Calculated properties

ordered Ta2W9As0.5P0.5 [No. 99] / r²SCAN / elastic shear modulus 143 GPa / modulus of elasticity in tension 364 GPa
cubic InN / r2SCAN+rVV10 / elastic shear modulus 54 GPa / modulus of elasticity in tension 143 GPa